Calculated properties

1. LaRhPdIn (P-3m1): r2SCAN nearest-neighbour bond length d(Pd–In) 2.75 Å, nearest-neighbour bond length d(Rh–In) 2.75 Å, nearest-neighbour bond length d(La–Rh) 2.92 Å
2. ScTaAg (P4/nmm): r2SCAN bare plasma frequency ωpl 3.58 eV, root-mean-square Fermi velocity 4.24 ×10⁵ m/s, interconnect figure of merit ρλ 18.5 ×10⁻¹⁶ Ω m², minimum plasma energy ħω_p 3.49 eV, ωp,max 3.62 eV, ρλ product along the best axis 17.0 ×10⁻¹⁶ Ω m²
3. dicobalt boride (Pnma): r2SCAN N(EF) 0.83 per eV per atom
4. PtAu2Zn4 (Cmmm): r2SCAN imaginary part of the interband dielectric function at 0.5 eV 95, imaginary part of the interband dielectric function at 0.75 eV 64, imaginary part of the interband dielectric function at 1 eV 33, imaginary part of the interband dielectric function at 1.25 eV 25, imaginary part of the interband dielectric function at 1.5 eV 18, imaginary part of the interband dielectric function at 2 eV 11
5. Ba5B4TeO14 (P4/mnc): HSE06 calculated direct band gap 4.73 eV, calculated Eg^SOC 4.66 eV, calculated spin-orbit-corrected direct band-gap energy 4.74 eV
6. C14H16N2O6Zn (P21/c): r²SCAN+rVV10 stiffness coefficient c44 10.1 GPa, stiffness coefficient c55 13.8 GPa, stiffness coefficient c66 9.4 GPa, stiffness coefficient c15 14.5 GPa, stiffness coefficient c25 4.4 GPa, stiffness coefficient c35 8.1 GPa
7. La5RuIn2 (Pbam): r2SCAN unscreened Drude plasma frequency ħω_p 2.10 eV, lowest principal unscreened plasma frequency 2.02 eV, lowest volume plasmon energy Ep 11.36 eV, LSPR quality factor −ε′/ε″ (λ = 633 nm) 0.01, αs (opaque sample) 44 %, visible light transmittance of a 10 nm film 24 %
8. Ti2MnGe2 (P4/mbm): r2SCAN average Bader charge of Ti 1.26 e, average Bader charge of Mn 0.19 e, average Bader charge of Ge -1.35 e